We ran r2SCAN meta-GGA on AlSn on amorphous Al2O3 (remark: a learned potential made the glass) and found that its work function Φ of the detached electrode is 4.22 eV and its unrelaxed work of adhesion is 1.19 J/m².

We ran r2SCAN meta-GGA on a-Al2O3 with an Ir3Ti overlayer (remark: a learned potential made the glass) and found that its work function Φ of the detached electrode is 4.30 eV and its unrelaxed work of adhesion is 1.94 J/m².